Simulation summary

Compound  Symmetry  System  Theory  Strain-induced change in total energy [meV/atom]  Average in-plane stress (tensile positive) [GPa]
monoclinic magnesium vanadium sulfide MgV2S6  C2/m  (001) plane strained biaxially by -1.5%  PBEsol  2.011  -0.964
triclinic CaGe2O5  -  (100) plane strained biaxially by +1%  PET-OMat-S (machine-learned potential)  1.915  2.579